Calculated properties

[r2SCAN] MgCdAgInS4 (space group Cm), +1.8% shear strain between [001] and [010]: lowest photon energy hν with α ≥ 10 μm⁻¹ = 3.263 eV, reflectance (589 nm) = 18.14 %, n(589 nm) = 2.470, 589 nm extinction coefficient = 0.168, n(193 nm) = 2.262, 193 nm extinction coefficient = 1.345
[r2SCAN+D3(BJ)] sodium hydroselenide (space group P4/nmm), in the NaHS lattice: lowest photon energy hν with α ≥ 10 μm⁻¹ = 4.893 eV, reflectance (589 nm) = 11.51 %, n(589 nm) = 2.027, 589 nm extinction coefficient = 0.000, n(193 nm) = 2.303, 193 nm extinction coefficient = 1.801
[M06] ZrPtSSe3 (space group Cm): lowest photon energy hν with α ≥ 10 μm⁻¹ = 2.690 eV, reflectance (589 nm) = 31.41 %, n(589 nm) = 3.550, 589 nm extinction coefficient = 0.000, n(193 nm) = 2.485, 193 nm extinction coefficient = 1.794
[mBJ] strontium bismuth oxide SrBiO3 (space group P21/c), under biaxial strain of +3% in the (010) plane: lowest photon energy hν with α ≥ 10 μm⁻¹ = 1.518 eV, reflectance (589 nm) = 13.22 %, n(589 nm) = 1.381, 589 nm extinction coefficient = 0.835, n(193 nm) = 2.131, 193 nm extinction coefficient = 1.076
[r2SCAN] Zn3Al2S5Se (space group R3): lowest photon energy hν with α ≥ 10 μm⁻¹ = 4.097 eV, reflectance (589 nm) = 17.40 %, n(589 nm) = 2.431, 589 nm extinction coefficient = 0.000, n(193 nm) = 2.565, 193 nm extinction coefficient = 1.741
[r2SCAN+rVV10] Sn2SeTe (space group Cm), on the lattice of Pb2SeTe: lowest photon energy hν with α ≥ 10 μm⁻¹ = 1.371 eV, reflectance (589 nm) = 53.47 %, n(589 nm) = 5.034, 589 nm extinction coefficient = 2.620, n(193 nm) = 0.989, 193 nm extinction coefficient = 1.827
[HSE06] Ba3V2O8 (space group R-3m), +0.5% uniaxial strain along [1-100]: lowest photon energy hν with α ≥ 10 μm⁻¹ = 5.517 eV, reflectance (589 nm) = 10.97 %, n(589 nm) = 1.990, 589 nm extinction coefficient = 0.000, n(193 nm) = 2.103, 193 nm extinction coefficient = 0.499
[r2SCAN] calcium aluminum tantalum oxide Ca2AlTaO6 (space group Fm-3m): lowest photon energy hν with α ≥ 10 μm⁻¹ = 4.986 eV, reflectance (589 nm) = 12.63 %, n(589 nm) = 2.103, 589 nm extinction coefficient = 0.000, n(193 nm) = 1.910, 193 nm extinction coefficient = 0.891
[MS1] K2HfHF5 (space group Amm2), under an applied pressure of 4 GPa: lowest photon energy hν with α ≥ 10 μm⁻¹ = 6.049 eV, reflectance (589 nm) = 5.721 %, n(589 nm) = 1.629, 589 nm extinction coefficient = 0.000, n(193 nm) = 2.012, 193 nm extinction coefficient = 0.752
[rSCAN] BiAlO3 (space group R3m): lowest photon energy hν with α ≥ 10 μm⁻¹ = 3.908 eV, reflectance (589 nm) = 17.23 %, n(589 nm) = 2.419, 589 nm extinction coefficient = 0.000, n(193 nm) = 2.507, 193 nm extinction coefficient = 1.653
[r2SCAN] Rb2PbCd2Se4 (space group C2/m), at 2 GPa: lowest photon energy hν with α ≥ 10 μm⁻¹ = 2.897 eV, reflectance (589 nm) = 23.38 %, n(589 nm) = 2.872, 589 nm extinction coefficient = 0.006, n(193 nm) = 1.769, 193 nm extinction coefficient = 1.756
[PBEsol] Al2SbP (space group I-42d), under an applied pressure of 1 GPa: lowest photon energy hν with α ≥ 10 μm⁻¹ = 2.244 eV, reflectance (589 nm) = 35.48 %, n(589 nm) = 3.911, 589 nm extinction coefficient = 0.357, n(193 nm) = 0.994, 193 nm extinction coefficient = 2.531
[LDA] lead monosulfide (space group Cmcm), under an applied pressure of 8 GPa: lowest photon energy hν with α ≥ 10 μm⁻¹ = 1.490 eV, reflectance (589 nm) = 51.33 %, n(589 nm) = 5.335, 589 nm extinction coefficient = 1.928, n(193 nm) = 1.087, 193 nm extinction coefficient = 2.187; vs lab value: PbS (Fm-3m) at ambient pressure: refractive index = 4.3 (at 632 nm, 298 K)
[TASK] B6NP5 (space group Pmm2), under biaxial strain of +1.5% in the (001) plane: lowest photon energy hν with α ≥ 10 μm⁻¹ = 3.838 eV, reflectance (589 nm) = 25.35 %, n(589 nm) = 3.028, 589 nm extinction coefficient = 0.034, n(193 nm) = 4.391, 193 nm extinction coefficient = 2.019
[HSEsol] SeOCl2 (space group P21/m), under an applied pressure of 1.5 GPa: lowest photon energy hν with α ≥ 10 μm⁻¹ = 4.311 eV, reflectance (589 nm) = 13.21 %, n(589 nm) = 2.142, 589 nm extinction coefficient = 0.000, n(193 nm) = 1.477, 193 nm extinction coefficient = 1.181
[HSE06+D3(BJ)] zinc selenate (space group I41/a), +1.5% strain along [100], no Poisson relaxation: lowest photon energy hν with α ≥ 10 μm⁻¹ = 5.447 eV, reflectance (589 nm) = 9.330 %, n(589 nm) = 1.880, 589 nm extinction coefficient = 0.000, n(193 nm) = 2.196, 193 nm extinction coefficient = 0.375